First-principles data

r2SCANh predicts that BiLuO4 (space group P4212, no. 90) has a formation enthalpy of -2.2 eV per atom.

HSE predicts that NiGa11Se30 (space group P1) has a calculated electronic band gap of 0.5 eV.